First-principles data

According to PBEsol+D3, Sr4SeTe3 (Cmmm) (+2.4% uniaxial strain along [100], other dimensions held) has a hole mass (harmonic mean over directions) of 0.378 m_e.

At the r²SCAN+D3(BJ) level, C<sub>3</sub>H<sub>20</sub>N<sub>4</sub>O<sub>10</sub> (Fmm2, orthorhombic) (remark: doubtful) shows a hole mass (harmonic mean over directions) of 5.785 m_e.

According to optB88-vdW, Cs1 Ir1 S2 (R3m, rhombohedral) has a hole mass (harmonic mean over directions) of 0.945 m_e, a shear modulus (Hill average) of 41.14 GPa, a Young's modulus (Hill average) of 104.5 GPa, an elastic constant C11 of 152.1 GPa and an elastic constant C12 of 53.35 GPa.

According to r²SCAN, Mg3 Mo1 N4 (Pmn2<sub>1</sub>, orthorhombic) (-0.75% (010) biaxial strain) (remark: doubtful) has a hole mass (harmonic mean over directions) of 1.674 m_e.

At the PBEsol level, Au2 Se4 Si1 Zn1 (Pmn2<sub>1</sub>, orthorhombic) (-3% strain along the [001] axis, no transverse cell relaxation) shows a hole mass (harmonic mean over directions) of 0.578 m_e, an energy relative to the unstrained cell of 4.895 meV/atom and a uniaxial stress, positive in tension of -2.291 GPa.

At the MN15-L level, Na2 O1 (P4<sub>2</sub>/mnm, tetragonal) (remark: doubtful) shows a hole mass (harmonic mean over directions) of 2.047 m_e.

At the LDA level, Mg1 N2 Zr1 (I4<sub>1</sub>/amd, tetragonal) shows a hole mass (harmonic mean over directions) of 0.433 m_e, a shear modulus (Hill average) of 148.3 GPa, a Young's modulus (Hill average) of 359.6 GPa, an elastic constant C11 of 439.7 GPa and an elastic constant C12 of 127.2 GPa.

At the r²SCAN-L level, Al1 Au2 B1 Se4 (I-4, tetragonal) (in the Ag<sub>2</sub>AlBSe<sub>4</sub> lattice) shows a hole mass (harmonic mean over directions) of 0.750 m_e.

According to LDA, CCl3F3Si (C2/m) (at 2 GPa) has a hole mass (harmonic mean over directions) of 1.838 m_e.

At the r²SCAN+D3(BJ) level, Ba1 Cu1 F1 S1 (P4/nmm, tetragonal) shows a hole mass (harmonic mean over directions) of 1.036 m_e.

At the rVV10 level, C4H10N2O2 (Pnma) shows a hole mass (harmonic mean over directions) of 3.110 m_e.

At the r²SCAN+rVV10 level, At2 Cd1 (P6<sub>3</sub>mc, hexagonal) shows a hole mass (harmonic mean over directions) of 0.583 m_e.